Nb8Mn (No. 139); r2SCAN; largest atomic moment 3.11 μB; magnetisation 0.11 T; size of the spin polarisation at Fermi level 20 %; lead of parallel spins over the best other order 10.7 meV per magnetic atom
Mg7Ga (No. 187); r2SCAN; theoretical band gap 0.00 eV
Ca5Ga2Sb6 (Pbam), (041) surface; r²SCAN+rVV10; surface energy 0.70 J/m²
Ag3V4O12 (No. 5); r²SCAN+U; density 4.34 g/cm³; energy above competing phases 27 meV/atom; states at Fermi level 0.30 per eV per atom
Zr4Co4Si7 (I4/mmm); r2SCAN; shear modulus 127 GPa; Young's modulus 312 GPa
Ca5VO6 (C2/m); HSE06; lead of parallel spins over the best other order -51 meV per magnetic atom
Cd3AsI3 (No. 62); r²SCAN+rVV10; density 5.59 g/cm³; energy above competing phases 20 meV/atom; cohesive energy 2.13 eV/atom
FeNiPt2 (No. 123); r2SCAN; bulk modulus 232 GPa